According to r2SCAN+D3(BJ), trigonal ordered Hf0.25Zr0.25Ti0.5S2 [P3m1, #156] ([11-20] axis strained by -3%, remaining dimensions unchanged) (remark: without LO-TO splitting) has a highest Γ-point phonon frequency of 390 cm-1.